Computed values

Q: What does LAK on r²SCAN geometries give for an In atom (neighbours O at 2.06, 2.08, 2.18 and 2.25 Å; nearest metal In at 3.05 Å; 1.88 Å from the defect) at an O vacancy (charge +1; the missing O was bonded to 2 In and 1 Ga; nearest metals In at 1.9 Å, In at 2.2 Å, Ga at 2.9 Å, Ga at 3.2 Å and Zn at 3.2 Å) in amorphous InGaZnO4 of low density (5.53 g/cm³) (remark: a learned potential made the glass; this form is never the stable one in HSE06)?
A: The s-like net spin within the atom's PAW radius is 0.055 electrons, the l = 1 projected spin population in the atom's PAW augmentation sphere is 0.068 electrons and the net spin of d character in the atom's projector augmented-wave sphere is 0.010 electrons.